First-principles data

BaMn4O8 (I4/m) | r2SCAN | total magnetic moment per atom 0.00 μ_B/atom